## GaN, F-F pair (FN–FN), charge +1, spin 1/2, about C1 symmetry, nucleus: Ga with 4 N at 1.94 to 1.95 Å, 3.2 Å from the atom with the most spin
r²SCAN on HSE06 geometries results
remark: this charge is never the stable one
quadrupole coupling eQVzz/h of ⁶⁹Ga: 3.69 MHz
net spin on the atom (in its Voronoi cell): 0.011 electrons

## β-Ga2O3, O-Zr pair (O(i)–Zr(Ga)), charge 0, spin 1/2, on the Ga site with 6 O at a mean 2.00 Å, about C1 symmetry, nucleus: Ga with 6 O at 1.86 to 2.18 Å, 3.35 Å from the atom with the most spin
DD-PBE0 on HSE06 geometries results
remark: this charge is never the stable one
quadrupole coupling eQVzz/h of ⁶⁹Ga: -25.4 MHz
net spin on the atom (in its Voronoi cell): -0.002 electrons